According to r²SCAN, Co5Ga4Al in P4/mmm has a formation energy of -0.25 eV/atom.